[LDA] orthorhombic MgScTiCSn (space group #47), +0.75% uniaxial strain along [010]: mean density of states in a window of roughly ±0.2 eV centred on E_F = 0.580 states/eV per atom, strain energy E_s = 0.554 meV/atom, σ_uniaxial (tensile > 0) = 1.361 GPa
[rVV10] spinel CuGa2O4: cell volume per atom = 10.9 A^3/atom
[r²SCAN] trigonal ordered Ga0.25Al0.75As (space group #156), on the lattice of InAl3As4: mean nearest-neighbour (NN) spacing = 2.501 Å, average Ga-site bond length (4 nearest neighbors) = 2.507 Å
[SevenNet-0 (machine-learned potential)] rhombohedral ZrSiC2 (space group #160): lowest zone-center optical phonon frequency (negative if imaginary) = 141.6 cm^-1